First-principles data

LiLa2SbO6 (C2/m) was studied in r2SCAN, where its static relative permittivity equals 23.4.
rhombohedral Br1 Li4 N1 (R-3m, No. 166) was studied in r2SCAN, where its static relative permittivity equals 9.5.
Within r2SCAN, BaF2 (P-62m) is found to have a static relative permittivity of 11.3. When BaF2 (Fm-3m) is measured, the static permittivity is 7.2.
Within r2SCAN+rVV10, orthorhombic Br2 Cl1 K1 Mg1 (Cmcm, No. 63) is found to have a static relative permittivity of 6.6.
Within r2SCAN+rVV10, orthorhombic S2 Te1 Tl2 (Cmc21, No. 36) is found to have a static relative permittivity of 32.8.
Within r2SCAN+rVV10, orthorhombic Ca1 Cl5 I1 Sr2 (Pca21, No. 29) is found to have a static relative permittivity of 8.7.
La4O4SeS (P-3m1) was studied in r2SCAN, where its static relative permittivity equals 16.1.
triclinic Ca8 F12 O40 Si19 (P1, No. 1) was studied in r2SCAN, where its static relative permittivity equals 5.2.
Within r2SCAN+rVV10, monoclinic potassium azide (C2/m, No. 12) is found to have a static relative permittivity of 5.5. As measured, KN3 (I4/mcm) has a static permittivity of 6.9.
Within r2SCAN, zircon-type NbBO4 is found to have a static relative permittivity of 16.8.
Within HSE06, cotunnite strontium fluoride is found to have a static relative permittivity of 10.8. Experiment gives SrF2 (fluorite, Fm-3m) a static permittivity of 6.3 (200 K).
Within HSE06, monoclinic cesium tetrafluorobromate (C2/m, No. 12) is found to have a static relative permittivity of 8.1.
monoclinic Ge1 Ru1 Te1 (P21/c, No. 14) was studied in r2SCAN, where its static relative permittivity equals 33.7.
Within r2SCAN+rVV10, NH4CdCl3-type strontium hafnium selenide is found to have a static relative permittivity of 22.3.
Within r2SCAN, LiCuZnS2 (P3m1) is found to have a static relative permittivity of 19.8.
rhombohedral O3 Rb2 Sn2 (R-3m, No. 166) was studied in r2SCAN, where its static relative permittivity equals 9.0.